Computed values

Task: estimate the r2SCAN result for the (11-20) surface of V4ZnC2S (space group P-6m2) (7.5 Å film).
Answer: electron work function 4.08 eV

Q: What does PBEsol give for the (010) surface of Ca3 Cu1 Pd1 (space group No. 11) (6.3 Å slab)?
A: The electron work function is 2.74 eV.

Task: estimate the SCAN+rVV10 result for the (101) surface of Al1 Ba1 F1 Si1 (space group No. 129) (11.5 Å slab) (remark: doubtful: it includes the strain energy of another functional's geometry).
Answer: surface energy 0.79 J/m2

Task: estimate the PET-OMAD-S (machine-learned potential) result for Au1 Cu2 Rh1 (space group No. 123) (remark: without LO-TO splitting).
Answer: top zone-centre optical mode 232 cm-1

Q: What does optB88-vdW give for the (001) surface of Au6 Hf2 Ru1 (space group No. 12) (12.4 Å slab) (remark: doubtful: it includes the strain energy of another functional's geometry)?
A: The surface energy is 1.71 J/m2.

Task: estimate the PBEsol result for the (100) surface of Hg2 O3 Zn1 (space group No. 36) (10.5 Å slab).
Answer: E<sub>vac</sub> − E<sub>CBM</sub> 4.79 eV

Task: estimate the r2SCAN result for Mn substituting for V (site 1 of 4) in HfNbV2C4 (space group R3m) (25% Mn).
Answer: a 3.106 Å, c lattice constant 59.46 Å, average of the 6 shortest interatomic distances from the doping site 2.104 Å and volume change per atom -0.343 %

Task: estimate the PBEsol result for the (100) surface of PdTi2Ge2 (space group P4/mbm) (6.4 Å film).
Answer: near-Fermi-level density of states (DOS, window half-width ≈ 0.2 eV) 0.900 states/eV per atom

Q: What does PBEsol give for N substituting for O in MgMnC2O6 (space group R-3) (1 in 18)?
A: The total spin magnetic moment of the cell is 14 μ_B and the largest atomic spin magnetic moment is 4.310 μ_B.

Task: estimate the HSE06 result for stannite Cu<sub>2</sub>HgSnSe<sub>4</sub>.
Answer: computed maximum bandgap in the neighbourhood of the Fermi energy 0.292 eV and computed energy gap between occupied and unoccupied states 0.292 eV
Experimentally, it has a band gap of 0.17 eV (tetragonal).

Task: estimate the WC result for V substituting for W in Sr2CoWO6 (space group P21/c) (1 in 4).
Answer: computed energy gap between occupied and unoccupied states 0.000 eV

Q: What does HSE06 give for the (100) surface of ordered In<sub>0.2</sub>Al<sub>0.8</sub>Sb (space group No. 82) (9.8 Å slab)?
A: The computed electronic band gap is 0.87 eV.